DFT results

- alpha-quartz silica, complex of an aluminum substitutional on silicon and an interstitial lithium atom, charge +1, spin 1/2, about C1 symmetry, nucleus: Al with 4 O at 1.67 to 1.82 Å and 1 Li at 2.58 Å, part of the defect, 1.82 Å from the atom with the most spin: HSE06 hybrid DFT (remark: HSE06, which gave the structure, may spread the hole too far; the isotropic part lacks core polarization) ²⁷Al Fermi contact coupling A_iso -23.9 MHz, ²⁷Al anisotropic hyperfine constant b (A∥ = a + 2b) 1.23 MHz
- wurtzite aluminum nitride [No. 186], palladium substitutional on aluminum, charge -2, spin 1/2, about Cs symmetry, nucleus: Al with 4 N at 1.89 Å, 5.04 Å from the atom with the most spin: DD-PBE0 on HSE06 geometries (remark: the isotropic part lacks core polarization) ²⁷Al Fermi contact coupling A_iso 10.4 MHz, ²⁷Al anisotropic hyperfine constant b (A∥ = a + 2b) 1.00 MHz
- α-aluminum oxide [No. 167], complex of a zirconium substitutional on aluminum and an interstitial hydrogen atom, charge -2, spin 1, about C3 symmetry, nucleus: Al with 6 O at 1.81 to 1.99 Å, 3.64 Å from the atom with the most spin, mean of 3 alike: HSE06 hybrid DFT (remark: the isotropic part lacks core polarization) ²⁷Al Fermi contact coupling A_iso 10.4 MHz, ²⁷Al anisotropic hyperfine constant b (A∥ = a + 2b) 0.56 MHz
- m-hafnia, complex of an aluminum substitutional on hafnium and a scandium substitutional on hafnium, charge -1, spin 1/2, about C1 symmetry, nucleus: Al with 6 O at 1.84 to 2.18 Å, part of the defect, 1.87 Å from the atom with the most spin: DD-PBE0 on HSE06 geometries (remark: this charge is never the stable one; the isotropic part lacks core polarization) ²⁷Al Fermi contact coupling A_iso -15.4 MHz, ²⁷Al anisotropic hyperfine constant b (A∥ = a + 2b) 0.94 MHz
- C-type yttria, complex of an aluminum substitutional on yttrium and a nitrogen substitutional on oxygen, charge +2, spin 1/2, on the Y site with 6 O at a mean 2.28 Å, about C1 symmetry, nucleus: Al with 3 O at 1.78 to 1.81 Å and 1 N at 1.92 Å, part of the defect, 1.92 Å from the atom with the most spin: PBEsol on HSE06 geometries (remark: the isotropic part lacks core polarization) ²⁷Al Fermi contact coupling A_iso -24.3 MHz, ²⁷Al anisotropic hyperfine constant b (A∥ = a + 2b) -0.64 MHz
- ZrSiO4 (zirconium silicate) [No. 141], complex of an aluminum substitutional on silicon and an aluminum substitutional on silicon, charge -1, spin 1/2, about Cs symmetry, nucleus: Al with 4 O at 1.73 Å, part of the defect, 3.3 Å from the atom with the most spin: r2SCAN on HSE06 geometries (remark: this charge is never the stable one; the isotropic part lacks core polarization) ²⁷Al Fermi contact coupling A_iso -5.32 MHz, ²⁷Al anisotropic hyperfine constant b (A∥ = a + 2b) 0.34 MHz
- sinoite (disilicon dinitride oxide), complex of an aluminum substitutional on silicon and an aluminum substitutional on silicon, charge +1, spin 3/2, about C1 symmetry, nucleus: Al with 1 O at 1.68 Å and 3 N at 1.80 to 1.90 Å, part of the defect, 1.86 Å from the atom with the most spin: DD-PBE0 on HSE06 geometries (remark: the isotropic part lacks core polarization) ²⁷Al Fermi contact coupling A_iso -15.8 MHz, ²⁷Al anisotropic hyperfine constant b (A∥ = a + 2b) 0.26 MHz
- bixbyite In2O3 [Ia-3], Al on In's site next to Ga on In's site, charge +1, spin 1/2, on the In site with 6 O at a mean 2.18 Å and the In site with 6 O at a mean 2.19 Å, about C1 symmetry, nucleus: Al with 6 O at 1.91 to 2.05 Å, part of the defect, 1.96 Å from the atom with the most spin: DD-PBE0 on HSE06 geometries (remark: the isotropic part lacks core polarization) ²⁷Al Fermi contact coupling A_iso -21.6 MHz, ²⁷Al anisotropic hyperfine constant b (A∥ = a + 2b) 1.02 MHz
- C [Fd-3m], Al on C's site next to Sn on C's site, charge 0, spin 1/2, about Cs symmetry, nucleus: Al with 9 C at 1.76 to 2.25 Å and 1 Sn at 2.32 Å, part of the defect, 1.76 Å from the atom with the most spin: DD-PBE0 on HSE06 geometries (remark: the isotropic part lacks core polarization) ²⁷Al Fermi contact coupling A_iso -48.1 MHz, ²⁷Al anisotropic hyperfine constant b (A∥ = a + 2b) 8.31 MHz